DFT results

We ran PET-MAD-S 1.6 (machine-learned potential) on TaTiW2 (space group Pmma) (2 + 2 superlattice) and found that its shear modulus (Hill average) is 41.18 GPa, its Young's modulus (Hill average) is 115.4 GPa, its Poisson's ratio (Hill average) is 0.401, its longitudinal speed of sound in a polycrystal is 4.064 km/s, its transverse speed of sound in a polycrystal is 1.655 km/s and its elastic Debye temperature is 219.3 K. We ran PET-OMat-S (machine-learned potential) on MnNi2Pd2Cu3 (space group P4/mmm) (2 + 2 superlattice) (remark: not the ground state) and found that its shear modulus (Hill average) is 52.75 GPa, its Young's modulus (Hill average) is 140.9 GPa, its elastic constant C11 is 208.4 GPa, its elastic constant C12 is 80.71 GPa, its elastic constant C13 is 135.4 GPa and its elastic constant C33 is 163.3 GPa. We ran PET-OMat-S (machine-learned potential) on HfTiFe4Al2 (space group P4/mmm) (1 + 1 superlattice) and found that its shear modulus (Hill average) is 92.78 GPa, its Young's modulus (Hill average) is 233.4 GPa, its Poisson's ratio (Hill average) is 0.258, its longitudinal speed of sound in a polycrystal is 5.940 km/s, its transverse speed of sound in a polycrystal is 3.392 km/s and its elastic Debye temperature is 477.7 K. We ran SevenNet-l3i5 (machine-learned potential) on Ag5Sn (space group Cmmm) and found that its shear modulus (Hill average) is 12.41 GPa, its Young's modulus (Hill average) is 35.41 GPa, its highest zone-centre vibration of the computed cell is 122.7 cm⁻¹, its Poisson's ratio (Hill average) is 0.427, its longitudinal speed of sound in a polycrystal is 3.194 km/s and its transverse speed of sound in a polycrystal is 1.139 km/s.